Simulation summary

O2 on bare low-quartz SiO2(0001) with siloxane bridges, coverage 0.70 per nm², intact; r²SCAN+rVV10 (remark: not checked against measurements); binding energy to the surface (negative if bound) -0.12 eV
XeF2 adsorbed on 4H-SiC(0001) with monolayer H termination of the top Si atoms, coverage 1.02 per nm², intact; r²SCAN+rVV10 (remark: not checked against measurements; at best metastable, as a reacted form is lower in r2SCAN+rVV10); binding energy to the surface (negative if bound) -0.20 eV
Mo(NtBu)2(NMe2)2 adsorbed on Mo(110), with half a layer of O in threefold hollows (2×1), coverage 0.55 per nm², intact; vdW-DF2 (remark: not checked against measurements); binding energy to the surface (negative if bound) -1.43 eV
SiBr4 adsorbed on hydroxylated monoclinic HfO2(-111), with 2.3 terminal OH and 2.3 bridging OH per nm², coverage 0.76 per nm², intact; r²SCAN+rVV10 (remark: not checked against measurements; partly dissociated, with a bond stretched by over 18%; distant slab atoms move, so it may depend on the cell's size; at best metastable, as a reacted form is lower in r2SCAN+rVV10); binding energy to the surface (negative if bound) -1.75 eV
SiH2(NEt2)2 adsorbed on bare Si0.5Ge0.5(100), with buckled dimers (p(2×2)), coverage 0.41 per nm², intact; ωB97M-V//r²SCAN+rVV10 (remark: the same calculation in r2SCAN+rVV10 missed its lab check; one random arrangement of the alloy); binding energy to the surface (negative if bound) -2.09 eV
SiH2(NHtBu)2 adsorbed on β-Si3N4(0001) with 6.0 OH and 6.0 NH per nm², coverage 0.67 per nm², intact; rev-vdW-DF2//r²SCAN+rVV10 (remark: not checked against measurements; the surface is metastable, as it has a lower form); binding energy to the surface (negative if bound) -0.82 eV
AlBr2Cl adsorbed on the Al/Sc termination of Al3Sc(111); optB88-vdW//rev-vdW-DF2 (remark: the same calculation in rev-vdW-DF2 missed its lab check); ΔE_ads (negative for stable adsorption) -2.03 eV; E_f (vs. Al(s), HBr(g), HCl(g), H2(g)) -5.30 eV
TiCl4 adsorbed on NH2/NH3-terminated AlN(0001), 3 NH2 and 1 NH3 per 4 top Al atoms, coverage 1.00 per nm², intact; rev-vdW-DF2//r²SCAN+rVV10 (remark: not checked against measurements; the slab has an unscreened polarization field); binding energy to the surface (negative if bound) -0.39 eV
CF3COOH on (1×1)-H/Ru(0001), H at fcc sites, coverage 0.99 per nm², intact; r²SCAN+rVV10 (remark: not checked against measurements; at best metastable, as a reacted form is lower in r2SCAN+rVV10); binding energy to the surface (negative if bound) -0.41 eV
W(NtBu)2(NMe2)2 adsorbed on bare C54-TiSi2(001), coverage 0.64 per nm², intact; r²SCAN+rVV10 (remark: not checked against measurements; partly dissociated, with a bond stretched by over 18%; the thin slab distorts; the surface is metastable, as it has a lower form; a bond of the surface opens); binding energy to the surface (negative if bound) -3.51 eV
AlMe3 adsorbed on bare α-Al2O3(0001), coverage 0.73 per nm², intact; HSE06-D3//r²SCAN+rVV10 (remark: not checked against measurements; counts from the monomer, though the vapour can be largely dimers; at best metastable, as a reacted form is lower in r2SCAN+rVV10); binding energy to the surface (negative if bound) -4.04 eV
NO adsorbed on the N/Ti termination of TiN(100); r²SCAN+rVV10//rev-vdW-DF2 (remark: the same calculation in rev-vdW-DF2 missed its lab check); ΔE_ads (negative for stable adsorption) -2.07 eV; formation energy relative to NH3(g), H2O(g) and H2(g) 2.39 eV
WF6 adsorbed on OH/H2O-terminated GaN(0001), 3 OH and 1 H2O per 4 top Ga atoms, coverage 0.95 per nm², intact; RPBE-D3//r²SCAN+rVV10 (remark: not checked against measurements; the slab has an unscreened polarization field; the surface is metastable, as it has a lower form; a bond of the surface opens); binding energy to the surface (negative if bound) -0.88 eV
CH3NHCHCH2 on the (0001) surface of cobalt; RPBE//rev-vdW-DF2 (remark: the same calculation in rev-vdW-DF2 missed its lab check); ΔE_ads (negative for stable adsorption) -0.11 eV; formation energy relative to CH4(g), NH3(g) and H2(g) 3.92 eV
RhCp(CO)2 adsorbed on Si-terminated MnP-type RhSi(011) (axes b < a < c); optB88-vdW//rev-vdW-DF2 (remark: the same calculation in rev-vdW-DF2 missed its lab check; some starts fell apart, so it may be short-lived); ΔE_ads (negative for stable adsorption) -2.02 eV; E_f (vs. Rh(s), CH4(g), H2O(g), H2(g)) 7.96 eV
Al-terminated Al3Ti(110) slab carrying adsorbed Al(CH3CH(CH2)CH3)Br2; optB88-vdW//rev-vdW-DF2 (remark: the same calculation in rev-vdW-DF2 missed its lab check); ΔE_ads (negative for stable adsorption) -2.03 eV; E_f (vs. Al(s), HBr(g), CH4(g), H2(g)) -1.88 eV